DFT results

DD-r2SCAN run on monoclinic HfO2 in P21/c, Au on Hf's site, net spin 1 μB at charge -4 and 0 μB at charge -5 (remark: it has rearranged away from the named sites; one charge is never the lowest (negative U); an unsure charge correction; such values missed their lab check) finished: photon energy of vertical emission on electron capture at charge -4, if radiative = 0.40 eV, vertical absorption energy for exciting an electron from the defect at charge -5 to the conduction band = 3.09 eV